Computed values

## zinc tin oxide (ZnSnO2) [Imma]
r2SCAN+D3(BJ) results
formation enthalpy: -1.28 eV/atom

## vanadium tin sulfide (VSn2S6) [R-3], keeping the NbSn2S6 lattice
HSE06 hybrid DFT results
electronic DOS in a window of about ±0.2 eV centered on the Fermi energy: 0.268 states/eV per atom

## Sc3CoGa3Ge2 [P-62m]
HSE06 hybrid DFT results
average volume per atom: 16.7 Å³/atom

## Co-Ni-Al compound CoNi3Al2 [Pmmm], parallel spin alignment
AM05 results
average volume per atom: 11.3 Å³/atom

## Pt-Ni-Pb compound Pt2Ni3Pb4 [P3m1]
r2SCAN-L results
electronic DOS in a window of about ±0.2 eV centered on the Fermi energy: 0.555 states/eV per atom

## magnesium beryllium selenide (MgBe3Se4) [P-43m]
HSE06 hybrid DFT results
average volume per atom: 19.2 Å³/atom

## B2 TiPd, under an applied pressure of 7.5 GPa
r2SCAN meta-GGA results
electronic DOS in a window of about ±0.2 eV centered on the Fermi energy: 1.415 states/eV per atom
average v_F: 3.822 10⁵ m/s

## ruthenium germanide (RuGe) [C2/m], ε_[001] = +1%, uniaxial
DFT (PBEsol) results
longest Ru bond length in the first coordination shell: 3.097 Å

## BaLuP2O8 [P-3m1]
HSE12s+SOC results
calculated E_g: 0.00 eV

## Ba2HgSe2F2 [P-4m2]
MS0 results
CBM effective mass: 0.32 m0

## Gd-Au-Li compound GdAu2Li [Fm-3m]
HSE06 hybrid DFT results
average volume per atom: 20.8 Å³/atom

## ordered In0.5Sc0.5BN2 [I-42m]
r2SCAN meta-GGA results
bulk modulus B_0: 219 GPa